Computed values

| formula | system | method | remark | result |
|---|---|---|---|---|
| a-GaZnO (Ga:Zn = 2:1) | O atom (bonded to 2 Ga and 1 Zn; 3.09 Å from the defect) at an O vacancy holding one H (charge +1; as H on metal; the missing O was bonded to 2 Ga and 2 Zn; nearest metals Ga at 1.8 Å, Zn at 2.1 Å, Ga at 2.4 Å, Zn at 2.6 Å and Ga at 3.4 Å) | HSE06 on r2SCAN geometries | such values missed their lab check; a learned potential made the glass | NQCC C_Q for ¹⁷O 5.55 MHz |
| breakdown of Si(CH3)2 already adsorbed on cobalt (0001) into SiCH3* and CH3* | - | harmonic transition-state theory on optB88-vdW//rev-vdW-DF2 | the same calculation in rev-vdW-DF2 missed its lab check on barriers | decadic logarithm of the forward rate coefficient in s⁻¹ at 200 °C 6.8; decadic logarithm of the forward rate coefficient in s⁻¹ at 300 °C 7.8; decadic logarithm of the forward rate coefficient in s⁻¹ at 400 °C 8.5; log₁₀(k_−1/s⁻¹), reverse step, per site with θ = 1 for each reacting adsorbate, T = 300 °C 7.0 |
| fluorine adatom on the clean TiN (100) surface | coverage 0.86 per nm² | RPA@PBEsol//r2SCAN+rVV10 | not checked against measurements | binding energy to the surface (negative if bound) -4.77 eV |
| c-silicon | complex formed by substitutional N and substitutional Ge, charge +1 | r²SCAN | such values missed their lab check; one k-point can split like atoms by about 0.3 eV; the frozen core may make Si's shifts 10 to 20% too large | average change in silicon 2p binding energy from its perfect-crystal value for 3 atoms 2.6 Å from the defect center (initial-state approximation) 1.38 eV; average change in silicon 2p binding energy from its perfect-crystal value for 3 atoms 3.1 Å from the defect center (initial-state approximation) 0.45 eV; average change in silicon 2p binding energy from its perfect-crystal value for 5 atoms 3.9 Å from the defect center (initial-state approximation) 0.38 eV; average change in silicon 2p binding energy from its perfect-crystal value for 2 atoms 4.6 Å from the defect center (initial-state approximation) 0.30 eV; defect-induced change in the 2p binding energy of one silicon atom 4.7 Å from the center of the defect (initial-state model, relative to the perfect crystal) 0.30 eV |